DFT results

Calculations on La4AsPBr4 in C2/m with r2SCAN+D3(BJ)-ATM yield an E_f of -2.19 eV/atom.
With DFT (LDA), we obtain for Mg2Zn2SeTe3 in P-4m2 an E_f of -0.64 eV/atom.
Calculations on Ta4ZrVN6 in P-6 with MACE-MPA-0 (machine-learned potential) yield an E_f of -1.03 eV/atom.
With DFT-HSE06, we obtain for half-Heusler ScPtSb in F-43m an E_f of -1.41 eV/atom.
Calculations on Si6CSn4Ge in P1 with PET-OMAD-S (machine-learned potential) yield an E_f of 0.22 eV/atom.
Calculations on InGaSSe in R3m with PET-OMat-S+D3(BJ) (machine-learned potential) yield an E_f of -0.54 eV/atom.
Calculations on MgCdSi2SbAs3 in P1 with DFT-HSE06 yield an E_f of -0.23 eV/atom.
With DFT-r2SCAN, we obtain for TiNbCuAl3 in R3m an E_f of -0.46 eV/atom.